1. alpha-Ga2O3, (0001) facet, 6.7 Å film: DFT (PBEsol) E_vac − E_CBM 4.1 eV [experiment: Ga2O3 (β): electron affinity = 4 eV (bulk)]
2. NaLaO2 in I41/amd, no. 141, (110) facet, 8.5 Å film: HSEsol calculated minimum direct band gap 2.882 eV
3. TaWMo3P5 in P3m1, no. 156: DFT (PBE) DOS within ~0.4 eV of EF 0.400 states/eV per atom
4. NiAs-type AlP, As replacing P (AsP), under -0.5% of biaxial strain in the (0001) plane, 1 in 36: DFT (PBEsol) (remark: doubtful) DOS within ~0.4 eV of EF 0.172 states/eV per atom
5. BaNi2As2 in C2/m, no. 12, (001) facet, 3.9 Å film: PET-OMat-S (machine-learned potential) E_surf 0.5 J m⁻²
6. HfTaAlC in P-3m1, no. 164, neutral vacancy on the C sublattice (VC) (next to 6 Ta), 32-atom cell, from the pure elements: DFT (PBE) formation energy E_f 2.9 eV
7. ScBiO2S in Cmcm, no. 63: r2SCAN meta-GGA electron effective mass m* 0.57 m0
8. rutile (TiO2), (100) facet, 9.2 Å film: DFT (PBEsol) average nearest-neighbour interatomic distance 1.842 angstrom, geometric slab thickness excluding atomic radii 8.784 angstrom, shortest interatomic distance 1.822 angstrom
9. SiC3 in P-4m2, no. 115: PET-OMat-S (machine-learned potential) Hill shear modulus 242.6 GPa, Young's modulus E in the Hill approximation 556.7 GPa, Hill-averaged Poisson ratio 0.147, polycrystalline P-wave velocity 13.36 km s⁻¹, polycrystalline shear wave velocity 8.593 km s⁻¹, elastic Debye temperature θD 1399 K
10. IrPd2NiGe2 in P-4m2, no. 115, (001) facet, 19.3 Å film: SevenNet-0 (machine-learned potential) E_surf 1.0 J m⁻²
11. MgZn3S3Se in Cm: DFT (PBEsol) atomic volume 21 Å³/atom
12. Mg3Tm in Pm-3m, no. 221, (111) facet, 5.4 Å film: DFT (PBEsol) DOS within ~0.2 eV of EF 3.115 states/eV per atom, spin polarization around the Fermi energy -70.02 %, maximum site-projected spin moment 1.214 μ_B
13. CoSn2 in I4/mcm, (101) surface, 8.2 Å film: r²SCAN+rVV10 E_surf 1.0 J m⁻²
14. MoVS3Te in P3m1, neutral S-on-Mo antisite, 24-atom cell: DFT-LDA DOS within ~0.4 eV of EF 0.504 states/eV per atom, total magnetization of the cell 0.003 μ_B, maximum site-projected spin moment 0.003 μ_B
15. InPb3Al8 in P-3m1: MACE-MPA-0 (machine-learned potential) (remark: doubtful: the cell and its end members may not have kept one structure) E_mix (ref. InAl2 and PbAl2, both P-3m1) 4.484 meV atom⁻¹
16. Cd3Br4Cl2 in P-1, no. 2, two-dimensional crystal, 2 layers: r²SCAN+D4 (remark: doubtful) hole effective mass (harmonic mean over directions) 1.633 m0